First-principles data

ilmenite-type NbLiO₃ (space group R3̄, rhombohedral), neutral interstitial H, simulation box of 40 atoms | PBEsol | maximum host-atom displacement 0.350 Å